DFT results

- 4H-silicon carbide, Li substitutional on Si, polytype 4H, cubic (k) Si site, charge state -3, N_def = 1E20 cm^-3, carrier scattering of phonons omitted: r²SCAN + T-matrix and Boltzmann transport (remark: this method missed its lab check on dopants that give free carriers; the defect's scattering is probably a little low) phonon thermal conductivity normal to the c-axis at 300 K 294 W m-1 K-1, lattice thermal conductivity along the c axis at 300 K 250 W m-1 K-1